Q: What does HSE06 on r2SCAN geometries give for an O atom (bonded to 2 In and 1 Ga; 3.50 Å from the defect) at an O vacancy (charge 0; the missing O was bonded to 1 In and 2 Ga; nearest metals Ga at 1.5 Å, Ga at 1.7 Å, In at 2.2 Å, Ga at 3.5 Å and Ga at 3.6 Å) in non-crystalline In-Ga oxide of metal composition In:Ga = 1:5 (remark: such values missed their lab check; a learned potential made the glass)?
A: The ¹⁷O NMR quadrupolar coupling parameter C_Q is 6.25 MHz.

Task: estimate the r2SCAN+rVV10 result for the etch step (*Br)(*OH)GaBr2 → the surface without it + GaBr3(g) (GaBr3 leaving; once the site has reacted with 3 HBr) on bare surface of noncrystalline InGaZnO₄ (Ga center, neighbors before reaction O (1.93 Å), Br (2.28 Å), Br (2.28 Å) and Br (2.39 Å), scission of the 1.93 Å bond, 1.16 nm² cell) (remark: one patch of a glass that a learned potential made).
Answer: outward surface dipole change per cell from before to after the step, with any gas-phase product removed -0.02 e Å

Task: estimate the HISS result for the Ta–Ba complex (TaHf–BaHf) in monoclinic HfO₂ (net magnetization 1 μB (q = 0), 0 μB (q = -1), metastable geometry for q = -1) (remark: one charge is never the lowest (negative U)).
Answer: mass-weighted lattice relaxation ΔQ between the 0 and -1 charge states 4.85 amu^½ Å and largest shift in atomic position between the relaxed 0 and -1 charge states 0.32 Å

Q: What does DFT-PBEsol give for S_1 on Re(0001) (remark: not checked against measurements)?
A: The adsorption energy relative to the free atom (negative = bound) is -6.294 eV.